crystal, space group, system, functional, remark, substitution energy [eV]
GaAlBN3, P21, "point defect Ge_B, site fraction 1/6", LDA, doubtful: it includes the strain energy of another functional's geometry, 4.81